Calculated properties

Task: estimate the r²SCAN result for CuCa2TeO6 (space group P2_1/c, monoclinic) (remark: elastically unstable).
Answer: density 5.19 g cm⁻³

Q: What does r²SCAN give for RhSr4Ge (space group C2/c, monoclinic)?
A: The density is 4.28 g cm⁻³.

Task: estimate the r²SCAN result for Tl3La5 (space group I4/mcm, tetragonal).
Answer: density 8.15 g cm⁻³

Q: What does r²SCAN give for Ta3YN6 (space group P2_1/m, monoclinic)?
A: The density is 10.5 g cm⁻³.

Task: estimate the r2SCAN+U result for V4Ga2O9 (space group C2/c, monoclinic).
Answer: density 5.38 g cm⁻³

Task: estimate the r2SCAN+rVV10 result for C6H13NO4 (space group P2/c, monoclinic).
Answer: density 1.30 g cm⁻³

Q: What does r2SCAN+rVV10 give for Bi3Te4 (space group R-3m, rhombohedral) (remark: elastically unstable)?
A: The density is 7.83 g cm⁻³.

Q: What does r2SCAN+rVV10 give for Bi2PdLa (space group P4/nmm, tetragonal)?
A: The density is 10.2 g cm⁻³.